Calculated properties

tetragonal Sn4SbAs2 (I-42m), (101) facet, 10.5 Å film
functional: HSE06
electronic density of states near the Fermi level (within about 0.2 eV): 0.455 states/eV per atom

Zr2ZnIn, (100) film, about 11 Å thick ({110} on the underlying tetragonal axes), with Sn for the outermost In
functional: PBEsol
electronic density of states near the Fermi level (within about 0.2 eV): 0.912 states/eV per atom

hexagonal CrCo3 (P63/mmc), (0001) facet, 7.8 Å film
functional: r2SCAN
remark: doubtful
electronic density of states near the Fermi level (within about 0.2 eV): 0.903 states/eV per atom
spin polarisation near the Fermi level: -39.96 %
maximum spin magnetic moment on a single atom: 2.663 μ_B

tetragonal Ru2IrSi3 (P4/mmm), (110) facet, 8.3 Å film
functional: TM
remark: doubtful
electronic density of states near the Fermi level (within about 0.2 eV): 0.264 states/eV per atom

tetragonal FePt4Zn (P4/mmm), (110) facet, 3.9 Å film
functional: HSE03
electronic density of states near the Fermi level (within about 0.2 eV): 0.446 states/eV per atom
spin polarisation near the Fermi level: -3.61 %
maximum spin magnetic moment on a single atom: 3.575 μ_B

La2BiTe (R-3m)
functional: HSE06
electronic density of states near the Fermi level (within about 0.2 eV): 0.385 states/eV per atom
mean Fermi speed: 7.075 10⁵ m/s

orthorhombic Ni3CuAl2 (Cmmm), (100) facet, 6.9 Å film
functional: LDA
electronic density of states near the Fermi level (within about 0.2 eV): 0.680 states/eV per atom

Zr6CuAs2, (10-10) slab, about 13 Å thick (on the ordered crystal's own axes), with Ti for the outermost Zr
functional: PBEsol
electronic density of states near the Fermi level (within about 0.2 eV): 1.037 states/eV per atom
spin polarisation near the Fermi level: 16.51 %
maximum spin magnetic moment on a single atom: 0.612 μ_B

monoclinic HfPtSe3Te (C2/m), ultrathin sheet, 2 layers
functional: r2SCAN+D3(BJ)
electronic density of states near the Fermi level (within about 0.2 eV): 0.185 states/eV per atom

monoclinic MgLa2Pt2Al3 (Cm), (010) facet, 4.3 Å film
functional: HSE06
electronic density of states near the Fermi level (within about 0.2 eV): 0.601 states/eV per atom

rhombohedral Sc2SiSe (R-3m), (10-10) facet, 10.9 Å film
functional: HSE12s
electronic density of states near the Fermi level (within about 0.2 eV): 0.399 states/eV per atom

monoclinic ZrPtSe2Te2 (Cm), ultrathin sheet, 2 layers
functional: rev-vdW-DF2
electronic density of states near the Fermi level (within about 0.2 eV): 0.232 states/eV per atom

tetragonal VMoRu (P4/nmm), (101) facet, 11.5 Å film
functional: r2SCAN
electronic density of states near the Fermi level (within about 0.2 eV): 0.820 states/eV per atom

monoclinic Zr4BTe4 (C2/m)
functional: PBEsol
electronic density of states near the Fermi level (within about 0.2 eV): 0.354 states/eV per atom
shear modulus (VRH average): 49.13 GPa
Young's modulus E in the Hill approximation: 117.7 GPa
Poisson's ratio (Voigt–Reuss–Hill average): 0.198
longitudinal wave velocity of the polycrystalline aggregate: 4.315 km/s
transverse wave speed cT in a polycrystalline solid: 2.649 km/s

Hf2Ta3, (001) slab, about 9 Å thick ({433} on the underlying cubic axes), with Zr for the outermost Hf
functional: vdW-DF2
electronic density of states near the Fermi level (within about 0.2 eV): 1.176 states/eV per atom

Hf2Ni4ZnGa (P-3m1)
functional: vdW-DF3-opt2
electronic density of states near the Fermi level (within about 0.2 eV): 0.638 states/eV per atom